1. triclinic CuAuF5 [P-1], T/K = 300: r2SCAN meta-GGA κ-weighted median phonon group velocity for transport along the most conductive direction 1.6 km/s, median τ of heat-carrying phonons along the κ_max direction 2.6 ps